DFT results

[r2SCAN+rVV10] free-standing (100) film of 6 cation layers cut from body-centred tetragonal (P42/mnm) GaN, indexed using lattice parameters 5.5, 5.5 and 3.2 Å, 2×1 simulation cell, 2 HF per 35 Å² added to each of the two surfaces (remark: not checked against measurements): diagonal component of the surface stress tensor along the 6.38 Å cell edge (tension positive) = 0.15 N/m, surface stress perpendicular to the 6.38 Å cell edge (tensile positive) = 2.29 N/m, shear surface stress abs(f12) (axis 1 along the 6.38 Å lattice vector) = 0.00 N/m